- Be4SeO3 (P-43m): WC CBM effective mass 0.43 m_e